Calculated properties

When one H2O molecule in glassy GeS2 (most favorable site in one cell, center to nearest glass atom 2.37 Å before insertion, shortest contact after insertion 2.00 Å for O–Ge, no thermal motion) is calculated with r2SCAN+rVV10 (remark: a learned potential made the glass; bonds of the glass change), the harmonic wavenumber ν̃ of the 7th highest guest mode in a rigid glass matrix is 380 cm-1, the harmonic wavenumber ν̃ of the 8th highest guest mode in a rigid glass matrix is 250 cm-1 and the harmonic wavenumber ν̃ of the 9th highest guest mode in a rigid glass matrix is 190 cm-1.
We ran PBEsol on r2SCAN geometries on the recoil ejection of HfCl from the surface of reconstruction of clean monoclinic HfO2(001) in which 2 Cl were then put in place of O at 2.8 per nm² (collective outward-normal kick to HfCl including bridging ligands, 4 Hf-O, 1 Hf-Cl and 1 Cl-Hf surface bonds, Hf 3.39 Å below the highest atom, 1.06 nm² cell, 0 K) (remark: not checked against measurements) and found that its energy cost of removing a neutral HfCl group with both fragment and surface held rigid is 20.68 eV.